{"formula": "CoAgAl₂", "sg": "Fm3̄m, #225", "case": "(110) face, d_slab = 8.5 Å", "xc": "TASK", "density of states within about 0.2 eV of the Fermi level [states/eV per atom]": 0.446}
{"formula": "VWAsP", "sg": "Pmn21", "case": "(010) surface, 5.7 Å film", "xc": "LDA", "density of states within about 0.2 eV of the Fermi level [states/eV per atom]": 0.873}
{"formula": "CuSn4", "sg": "P4/nbm", "xc": "PBEsol+D3(BJ)", "density of states within about 0.2 eV of the Fermi level [states/eV per atom]": 0.436}
{"formula": "Sc₃Pt₂Sn₃", "sg": "P6̄2m, #189", "case": "(101̄0) face, d_slab = 19.3 Å", "xc": "SOGGA", "density of states within about 0.2 eV of the Fermi level [states/eV per atom]": 0.502}
{"formula": "β-ditantalum nitride", "xc": "PBEsol", "density of states within about 0.2 eV of the Fermi level [states/eV per atom]": 0.334}
{"formula": "Sr₃NiAg", "sg": "C2/m, #12", "case": "(110) face, d_slab = 12.0 Å", "xc": "PBEsol", "density of states within about 0.2 eV of the Fermi level [states/eV per atom]": 0.776}
{"formula": "Ti4GeC2Bi", "sg": "P-6m2", "xc": "r2SCAN+SOC", "density of states within about 0.2 eV of the Fermi level [states/eV per atom]": 0.555}
{"formula": "RuPt", "sg": "P4/nmm", "case": "(110) surface, 7.6 Å film", "xc": "r2SCAN+D3(BJ)-ATM", "density of states within about 0.2 eV of the Fermi level [states/eV per atom]": 1.121}
{"formula": "CuInSn", "sg": "R3̄m, #166", "case": "(112̄0) face, d_slab = 6.7 Å", "xc": "MS0", "density of states within about 0.2 eV of the Fermi level [states/eV per atom]": 0.492}
{"formula": "ZrNb₂Te₆", "sg": "C2/m, #12", "xc": "HSE06+D3(BJ)", "density of states within about 0.2 eV of the Fermi level [states/eV per atom]": 0.393}
{"formula": "La₃GaO", "sg": "C2/m, #12", "xc": "r2SCAN+D3(BJ)-ATM", "density of states within about 0.2 eV of the Fermi level [states/eV per atom]": 0.772}
{"formula": "IrPd₂Zn₅", "sg": "I4/mmm, #139", "case": "(100) face, d_slab = 7.8 Å", "xc": "HSE06", "remark": "doubtful", "density of states within about 0.2 eV of the Fermi level [states/eV per atom]": 0.353}
{"formula": "Ca6AuAg", "sg": "I4/mmm", "xc": "PBEsol", "density of states within about 0.2 eV of the Fermi level [states/eV per atom]": 0.910, "shear modulus (Hill average) [GPa]": 13.56, "Young's modulus (Hill average) [GPa]": 34.83, "elastic constant C11 [GPa]": 42.26, "elastic constant C12 [GPa]": 22.28, "elastic constant C13 [GPa]": 19.37}
{"formula": "Rh₅Cu", "sg": "C2/m, #12", "case": "(010) face, d_slab = 5.6 Å", "xc": "r2SCAN", "density of states within about 0.2 eV of the Fermi level [states/eV per atom]": 1.702}
{"formula": "ZrIrNiAl", "sg": "F-43m", "xc": "LDA", "density of states within about 0.2 eV of the Fermi level [states/eV per atom]": 0.661, "mean Fermi velocity [10⁵ m/s]": 3.922}
{"formula": "Y₄CuZn₂Ga", "sg": "R3̄m, #166", "case": "(112̄0) face, d_slab = 12.4 Å", "xc": "LDA", "density of states within about 0.2 eV of the Fermi level [states/eV per atom]": 0.951}